Ir3Si4 (space group Pnma, no. 62), (111) facet by r²SCAN => surface energy 1.75 J/m²
Ag2BaSiSe3S (space group Cm, no. 8), (20-1) facet by r2SCAN+rVV10 => surface energy 0.47 J/m²